First-principles data

* GeCTe₄ (C2): GGA-PBE average Te-site bond length (first coordination sphere) 2.384 Å
* mercury zinc telluride HgZnTe₂ (P2): GGA-PBEsol average Te-site bond length (first coordination sphere) 2.741 Å
* BaSeTe (Cc): GGA-PBEsol average Te-site bond length (first coordination sphere) 2.648 Å
* GaAlTe3 (C2/m): r²SCAN average Te-site bond length (first coordination sphere) 2.747 Å